Simulation summary

crystal & symmetry & theory & density of states within about 0.2 eV of the Fermi level [states/eV per atom] & spin polarisation near the Fermi level [%] & largest spin moment on one atom [μB] \\
\hline
rhombohedral Co$_6$Cu & R$\bar{3}$m & WC & 0.974 & -67.21 & 1.650 \\